lead selenide (PbSe) [Cmcm, #63], cell parameters taken from PbS by rev-vdW-DF2 => mean electron mass 0.16 electron masses [measured: unstrained PbSe (Fm-3m): electron mass 0.3 m_e (density-of-states)]
AlPb2NbO6 [Pmm2] by PBEsol (remark: doubtful) => mean electron mass 1.06 electron masses
Sn₂KCl₅ [I4/mcm, #140], at 4 GPa by r2SCAN => mean electron mass 0.43 electron masses
zinc metasilicate (ZnSiO₃) [C2/m, #12] by PW91 => mean electron mass 0.31 electron masses
SnSiO₄ [P6̄m2, #187] by PBE => mean electron mass 0.53 electron masses
marcasite-type ruthenium diphosphide, +2% [100] uniaxial strain by TPSS => mean electron mass 0.63 electron masses
GaY₂N₃ [P3m1, #156], cell parameters taken from In₂GaN₃ by PBEsol => mean electron mass 0.32 electron masses
ZrBa₂Si₂O₈ [P4bm, #100], under biaxial strain of -3% in the (001) plane by PBE => mean electron mass 0.50 electron masses
24R-zinc sulfide by PBE => mean electron mass 0.17 electron masses [measured: ZnS (hexagonal (C6v)): electron mass 0.28 m_e (single crystal)]
half-Heusler lithium zinc phosphide, under biaxial strain of +1% in the (001) plane by PBE (remark: doubtful: the result may have an error that comes from the set-up or the analysis) => mean electron mass 0.33 electron masses
HfZrSn₂O₆ [R3m, #160] by r2SCAN => mean electron mass 0.43 electron masses
GeSi7C8 [Pm] by r2SCAN (remark: doubtful) => mean electron mass 0.32 electron masses
AlScYN₃ [Cm, #8] by LDA (remark: doubtful: the gap is so narrow that the bands may be inverted) => mean electron mass 0.29 electron masses
ZrSn3S8, sheet by rSCAN => mean electron mass 0.37 electron masses
Zr₃HfO₈ [C222, #21], under biaxial strain of +3% in the (100) plane by PBEsol => mean electron mass 0.66 electron masses
SnTiS₄ [P3̄m1, #164], under biaxial strain of +2.4% in the (0001) plane, other dimensions fixed by TPSS => mean electron mass 0.78 electron masses
Pt₃Cs₂S₂Se₂ [Fmm2, #42], under biaxial strain of +1% in the (001) plane by PBE (remark: doubtful) => mean electron mass 1.07 electron masses
LiAsO3 [R-3c] by GLLB-SC => mean electron mass 0.55 electron masses
titanium orthosilicate (TiSiO₄) [Cmmm, #65] by PBEsol => mean electron mass 0.82 electron masses
AuKS [Cmcm, #63], -2.4% strain along the [001] axis, no transverse cell relaxation by AM05 => mean electron mass 0.49 electron masses
ZnCdTe₂ [R3m, #160], +1% [112̄0] uniaxial strain by GLLB-SC => mean electron mass 0.08 electron masses
YInAlGaO6 [R3], +0.5% biaxial strain in the (0001) plane by r2SCAN+D3(BJ)-ATM => mean electron mass 0.35 electron masses
Si₅GeN₈ [Pm, #6], under biaxial strain of +2% in the (001) plane by GFN1-xTB (tight binding) => mean electron mass 0.98 electron masses
rock-salt magnesium oxide, +1.5% [111] uniaxial strain by PBE => mean electron mass 0.34 electron masses
ZnCdSi₂O₆ [R3, #146], under biaxial strain of +3% in the (0001) plane by GLLB-SC => mean electron mass 0.35 electron masses
Al₂SeS [P6̄m2, #187] by LDA => mean electron mass 0.67 electron masses
Zr₂MgO₅ [Cmcm, #63] by PBE+D2 => mean electron mass 1.50 electron masses
Ti₃ZrO₈ [Cmmm, #65], [100]–[010] shear strain: +4.5% by LDA => mean electron mass 0.89 electron masses
SnZnO₂ [P4mm, #99], at 3 GPa by vdW-DF-cx => mean electron mass 0.46 electron masses
germanium nitride (Ge₃N₄) [P31c, #159], under biaxial strain of +2% in the (0001) plane, other dimensions fixed by LDA => mean electron mass 0.24 electron masses
GeSi₇ [R3m, #160], under biaxial strain of -0.8% in the (0001) plane by PBEsol => mean electron mass 0.26 electron masses
cubic sodium niobate by BLYP (remark: doubtful) => mean electron mass 0.40 electron masses